r²SCAN+rVV10 run on a free-standing (001) film of 6 cation layers cut from monoclinic (P21/c) HfO2, with 1 H2O taken up on each face per 26 Å² cell (remark: not checked against measurements) finished: effective coordination number in cation layer 1 (counted from the surface, mean of both faces) = 6.2, effective coordination number in cation layer 2 (counted from the surface, mean of both faces) = 6.7, effective coordination number in cation layer 3 (counted from the surface, mean of both faces) = 6.7